r2SCAN predicts that an O atom (bonded to 2 Ga and 1 Zn; 2.84 Å from the defect) at an O vacancy holding one H (charge -1; as H on metal; the missing O was bonded to 2 Ga and 1 Zn; nearest metals Ga at 1.7 Å, Zn at 2.0 Å, Ga at 2.5 Å, Zn at 3.0 Å and Ga at 3.1 Å) in amorphous Ga-Zn mixed oxide with a molar Ga-to-Zn ratio of 2:1 (remark: such values missed their lab check; a learned potential made the glass; metals trap two of the electrons) has an oxygen-17 quadrupolar coupling C_Q of 5.62 MHz and an electric field gradient asymmetry parameter of 0.32.

HSE06 gives a Pt-on-Zn substitution in B4 ZnO (off-site Pt, q = -1, total spin moment 1 μB) a Pt–O distance for the 2 nearest O atoms among the neighbors of Pt and of its initial site of 2.03 Å, a spring constant for stretching between platinum and each of the 2 closest oxygen atoms adjacent to it or to its initial position of 11.9 eV/Å², a platinum–oxygen separation (3rd closest O atom neighbouring Pt or its initial position) of 2.35 Å, a Pt–O bond-stretching force constant (3rd closest O atom among the neighbours of Pt and of its original site) of 2.0 eV/Å², a distance r(Pt–O) to the 4th nearest O (counting atoms neighbouring Pt or its site before relaxation) of 3.03 Å and a Pt–O stretching force constant for the 4th nearest O among the neighbors of Pt and of its initial site of 0.6 eV/Å².

r2SCAN+rVV10 gives adsorbed HCHO on a bare monoclinic ZrO2 (-111) surface (undissociated, 0.75 molecules/nm²) (remark: a bond of the surface opens) a surface preparation energy (distortion to the adsorption geometry) of 1.65 eV, an E(adsorbate in adsorbed geometry) − E(relaxed free adsorbate) of 1.67 eV, an adsorbate-surface interaction energy relative to the deformed fragments of -5.16 eV, a nonlocal dispersion contribution to the adsorption energy of -0.18 eV, an adsorption-induced change in zero-point energy of 0.17 eV and a highest normal-mode wavenumber of the adsorbate in the harmonic approximation of 3004 cm-1.

r2SCAN molecular dynamics predicts that one impact of a neutral 25 eV Ar atom on Si(100)-(2×1) bearing one Cl on each dimer atom, 6.8 per nm² of these then exchanged for F (impinging along the normal, aimed 0.1 Å from the highest Si, with the line 0.59 Å from an F atom 1.5 Å over the top and 0.10 Å from an Si atom in the top level, surface at 0 K, depths below the host's highest atom (above it negative)) (remark: one trajectory, not a mean) has a projectile's kinetic energy 63.8 fs into the simulation of 0.73 eV, a projectile's kinetic energy 104.9 fs into the simulation of 0.38 eV, a projectile's kinetic energy 146.2 fs into the simulation of 0.54 eV, a projectile's kinetic energy 215.2 fs into the simulation of 0.80 eV and a projectile's kinetic energy 248.2 fs into the simulation of 0.79 eV.

r2SCAN-D4/SMD//B3LYP-D4 gives Si–O bond cleavage in the silicon oxynitride cluster model Si(NH2)2(OH)-OSiH3 by H3PO4 together with H3O⁺ in aqueous solution (1 M pre-complexed etchant, +3 explicit H2O, associative route) (remark: this method missed its lab check; the change with temperature is unreliable; probably overstates the barrier, as another protonated group would leave first) a lg(k/s⁻¹) per bond from Eyring theory at 80 °C and c(preassociated etchant) = 1 mol/L of 5.7 and a lg(k/s⁻¹) per bond from Eyring theory at 160 °C and c(preassociated etchant) = 1 mol/L of 6.8.

r2SCAN predicts that chlorine grain-boundary diffusion along the CSL Σ5 (210)[001] symmetric tilt boundary in face-centred cubic gold (remark: this method missed its lab check; may depend on the cell's width) has an energy barrier for migration along [1-20] of the pair formed by Cl on an Au site and an Au vacancy of 0.77 eV, a Cl interstitial/interstitialcy migration energy, [001] direction of 0.57 eV and a Cl interstitial/interstitialcy migration energy, [1-20] direction of 0.54 eV.

RPBE predicts that diffusion of the pair of substitutional Ta and a vacancy on Si sites along the (112)[1-10] symmetric tilt grain boundary in C11b WSi2 (remark: not checked against measurements) has a barrier height for diffusive migration along [11-1] of 4.77 eV.

a mean-field microkinetic model on r2SCAN+rVV10//rev-vdW-DF2 (worse than guessing on published processes) gives three-step thermal ALD of Ir on Ir(211) ([Ir(cod)(EtCp)] → O2 → H2) (doses: 10 Pa for 2 s then 100 Pa for 10 s then 100 Pa for 10 s, with 5 s purges, cod: 1,5-cyclooctadiene) (remark: this model missed its lab check; every site acts as a step edge in the model; the precursor already loosens a ligand as it lands; the model has no sink for the precursor's carbon, so any that stays limits growth; no growth of Ir; that may be false, as this functional puts deposition too far uphill) a net growth per cycle (GPC) of Ir at 200 °C of 0.00 atoms/nm² and a net growth per cycle (GPC) of Ir at 300 °C of 0.00 atoms/nm².

transition-state theory with Eckart tunneling on ωB97M-V//ωB97X-D3(BJ) gives the gas-phase oxidative addition of Cl2 to PtCl2(CO) to form PtCl4(CO) (remark: this method missed its lab check on rates; spin-contaminated; may be far slower at low pressure) a decadic logarithm of the fraction of reactive collisions in the infinite-pressure limit at 100 °C of -9.9, a decadic logarithm of the fraction of reactive collisions in the infinite-pressure limit at 200 °C of -8.8, a decadic logarithm of the fraction of reactive collisions in the infinite-pressure limit at 300 °C of -8.0 and a decadic logarithm of the fraction of reactive collisions in the infinite-pressure limit at 400 °C of -7.5.

RPBE on rescaled r2SCAN geometries predicts that a free-standing 0.62 nm thick (110) film of cobalt silicide CoSi [P2_13, #198] (N = 12 layers, Si-terminated both sides, cleaved 0.58 Å above the next mixed Co/Si layer, N coverage 3.7 nm⁻² (ordered, top face only)) (remark: this method missed its lab check on elements' work functions) has a WF (avg. of top and bottom faces) of 4.83 eV.

PBEsol on HSE06 geometries gives a Co-on-Si substitution in 3C-SiC (3C polytype, charge 0, spin 1/2, about Cs symmetry, nucleus: Si with 4 C at 1.87 to 1.89 Å, 3.13 Å from the atom with the most spin, mean of 2 alike) (remark: another electronic state than HSE06's; the isotropic part lacks core polarization) an isotropic hyperfine constant a(²⁹Si) of -13.1 MHz and a ²⁹Si anisotropic HFCC A_aniso (A∥ = A_iso + 2A_aniso) of -1.30 MHz.

r2SCAN gives PtAl2 [Fm-3m] (fluorite-type structure, under a constant hydrostatic pressure of 8 GPa, in tension along [111], other stresses relaxed, stress and strain counted from the hydrostatic state) an effective elastic modulus of the slowest sound wave at tensile strain ε = 7.5% of 9.0 GPa.

r2SCAN predicts that an O atom (bonded to 2 Ga and 1 Zn; 1.71 Å from the defect) at interstitial H (charge -1; as a hydroxyl; nearest metals Zn at 2.4 Å, Ga at 2.5 Å, Ga at 2.6 Å, Zn at 2.7 Å and Ga at 3.0 Å) in amorphous Ga-Zn oxide (Ga:Zn = 1:1) (remark: not checked against measurements; a learned potential made the glass; metals trap two of the electrons; includes a lasting rearrangement of the glass; without the cell's charged background, about 0.2 eV higher per unit of positive charge; with the core hole its sign may differ) has an initial-state O 1s binding energy relative to the average for oxygen in the defect-free film of -0.30 eV and an initial-state ΔBE(O 1s) vs. the same atom without the defect of -0.37 eV.

BEEF-vdW on rescaled rev-vdW-DF2 geometries predicts that In in place of one N atom 4.3 Å below the TiN(100) surface (remark: the same calculation in rev-vdW-DF2 missed its lab check on pure metals; run without spin, though it may be magnetic) has a ΔE_sub, N replaced by In, references gaseous InH3 − 3/2 H2 (for In) and gaseous NH3 − 3/2 H2 (for N) of 8.53 eV.

r2SCAN+rVV10 gives Y-doped antipolar orthorhombic Pbca HfO2 with 6.25% Y on the cation sites and 1.56% charge-compensating O vacancies on the O sites (coherent with the (111) plane of the polar phase at +1% biaxial strain, in its own most stable orientation, one SQS supercell (Hf30Y2O63)) an effective coordination number of yttrium of 6.9, an average first-shell bond length of Y of 2.294 Å, an effective coordination number of hafnium of 6.6, an average first-shell bond length of Hf of 2.134 Å, an effective coordination number of oxygen of 3.4 and an average first-shell bond length of O of 2.140 Å.

r2SCAN on r2SCAN+rVV10 geometries gives a Cl atom (bonded to 3 La of the surface) of reacted Si2Cl6 (split into Cl4Si2 (on La and O) and 2 × Cl (on La)) on clean hexagonal La2O3(0001) (θ = 0.83 nm⁻²) (remark: other products may be lower; a little less sure, as it converged slowly) a Bader charge on core-ionised Cl, counting the hole's positive charge of -0.01 e and a gain in QTAIM electron population of the adsorbate due to the core hole (exaggerates the charge transfer) of 0.16.